Task: estimate the HISS result for a (100) slab of Sc₄ZrN₄ in I4/m, no. 87 (slab thickness = 10.7 Å).
Answer: N(E) within ~0.2 eV of EF 0.292 states/eV per atom

Q: What does rVV10 give for Hf3TaS2Te3Se3 in Pm?
A: The volume is 26 Å3/atom.

Task: estimate the DFT-HSE06 result for the (10-10) surface of MgCd2Se3 in P-3m1 (10.3 Å film).
Answer: calculated energy band gap 1.1 eV

Q: What does DFT-PBEsol give for Cu_Hg in a sheet of ordered Cd₀.₅Hg₀.₅Te (site fraction 1/8) (remark: doubtful)?
A: The vacuum work function is 5.1 eV.

Task: estimate the DFT-r2SCAN result for a (100) slab of Nb₂PdSi₂ in P4/mbm, no. 127 (slab thickness = 12.8 Å).
Answer: N(E) within ~0.2 eV of EF 0.661 states/eV per atom

Task: estimate the DFT-PBEsol result for neutral Hf_Ga in HfVGaN in P3̄m1, no. 164 (32-atom supercell, elemental reference states).
Answer: formation enthalpy 1.2 eV

Task: estimate the DD-RSH-CAM result for P substituting for Al in chalcopyrite CuAlS2 in I-42d (1 in 8).
Answer: calculated largest gap near EF 2.240 eV and calculated electronic gap between occupied and empty levels 2.240 eV
Measurements on undoped CuAlS2 (I-42d) find a band gap of 3.6 eV (direct).

Task: estimate the PET-MAD-S 1.6+D3(BJ) (machine-learned potential) result for CdPbP₂ in I4̄2d, no. 122.
Answer: elastic stiffness constant C44 31.88 GPa, max. Γ phonon freq. (computed cell) 308.1 1/cm, Poisson's ratio νH in the Hill approximation 0.331, speed of sound (longitudinal, polycrystalline) 3.863 km s⁻¹, polycrystalline shear wave velocity 1.940 km s⁻¹ and Debye temperature from elastic wave velocities 217.0 K

Q: What does mBEEF give for S_P in a sheet of CrPO₅ (site fraction 1/4)?
A: The total spin magnetic moment of the cell is 5 μ_B and the largest local spin magnetic moment μ_spin is 1.372 μ_B.

Task: estimate the DSH result for As_S (next to 3 Cd and 1 Mg) in Mg₂Cd₃HgS₆ in Cm, no. 8 (site fraction 1/18) (remark: doubtful).
Answer: calculated largest gap near EF 1.042 eV and calculated electronic gap between occupied and empty levels 1.042 eV

Q: What does PBEsol+U give for Fe substituting for Si in Mg2SiO4 in P-3m1 (1 in 6)?
A: The total spin magnetic moment of the cell is 4 μ_B and the largest local spin magnetic moment μ_spin is 3.631 μ_B.

Task: estimate the DFT-HSE06 result for a (100) slab of ordered Hg₀.₄Zn₀.₆S in Imm2, no. 44 (slab thickness = 3.9 Å).
Answer: ionisation energy 6.5 eV

Q: What does DFT-r2SCAN give for Mo₂Ru₂CN in Pm, no. 6?
A: The N(E) within ~0.4 eV of EF is 0.577 states/eV per atom.

Task: estimate the HISS result for Pb substituting for In (4-fold site) in Au2CuIn2Sn in P-4m2 (1 in 8).
Answer: N(E) within ~0.4 eV of EF 0.304 states/eV per atom

Task: estimate the r2SCAN+D3(BJ) result for neutral Si_Ru (12-fold site) in Zr₄Ru₇Si₆ in Im3̄m, no. 229 (34-atom supercell, elemental reference states).
Answer: formation enthalpy -0.6 eV

Task: estimate the PBE0 result for ordered BeZn₀.₇₅Cd₀.₂₅S₀.₅Te₁.₅ in Fmm2, no. 42.
Answer: calculated energy band gap 2.9 eV

Q: What does DFT-HSE06 give for Bi_Si in Pt₃Si in C2/m, no. 12 (site fraction 1/8)?
A: The energy of substitution is 3.1 eV.

Task: estimate the BEEF-vdW result for neutral V_Sb (site 7 of 8) in ordered In₀.₅Ga₀.₂₅Al₀.₂₅Sb in Pm, no. 6 (32-atom supercell, elemental reference states) (remark: doubtful: it includes the strain energy of another functional's geometry).
Answer: formation enthalpy 1.4 eV

Q: What does DFT-PBEsol give for Co_Ni (site 2 of 6) in Ni₆Au₂Cu₂In₅ in P3m1, no. 156 (site fraction 1/18)?
A: The energy of substitution is 0.6 eV.

Q: What does DFT-HSE06 give for a (010) thin film of Ba₃Cu₂O₅ (thickness ≈ 8 Å, indices referred to the ordered cell, Pb substituted for the outermost Ba)?
A: The largest local spin magnetic moment μ_spin is 0.401 μ_B.

Q: What does DFT-r2SCAN give for neutral Si_Ni in IrNiSi in P4/nmm, no. 129 (24-atom supercell, elemental reference states)?
A: The formation enthalpy is 0.1 eV.

Q: What does EAM (force field) give for Fe₅CoPd₄ in Pmmm, no. 47?
A: The G_Hill is 49.92 GPa, the polycrystalline Young's modulus (Hill) is 136.3 GPa, the max. Γ phonon freq. (computed cell) is 250.1 1/cm, the Poisson's ratio νH in the Hill approximation is 0.365, the speed of sound (longitudinal, polycrystalline) is 4.908 km s⁻¹ and the polycrystalline shear wave velocity is 2.264 km s⁻¹.

Task: estimate the DFT-HSE06 result for Sn5S6 in C2/m.
Answer: calculated Eg^dir 1.071 eV

Q: What does BLYP give for neutral V_Cu in Ba₂CuAuO₄ in P4/mmm, no. 123 (32-atom supercell, elemental reference states) (remark: doubtful: it includes the strain energy of another functional's geometry)?
A: The formation enthalpy is 2.2 eV.